First-principles data

formula  symmetry  case  functional  result
Ba2ZnO3  Immm  +2% uniaxial strain along [100], other dimensions held  HSE06 hybrid DFT  mean NN distance 2.244 angstrom; shortest Ba–X distance (X in the first shell) 2.691 angstrom; longest Ba–neighbour distance in the first coordination sphere 2.857 angstrom
pyrite-type PbO2  Pa-3  +4.5% uniaxial strain along [001], other dimensions held  r2SCAN meta-GGA  mean NN distance 2.199 angstrom; shortest O–X distance (X in the first shell) 2.199 angstrom; longest O–neighbour distance in the first coordination sphere 2.267 angstrom
Nb2PdSe4  C2/m  on the lattice of Nb2PdTe4  DFT (PBEsol)  mean NN distance 2.579 angstrom; average distance from the Se site to its first coordination shell 2.766 angstrom
Mg4Zn3O7  R3m  -4.5% biaxial strain in the (11-20) plane, other dimensions held  r2SCAN meta-GGA  mean NN distance 2.014 angstrom; shortest O–X distance (X in the first shell) 2.001 angstrom; longest O–neighbour distance in the first coordination sphere 2.096 angstrom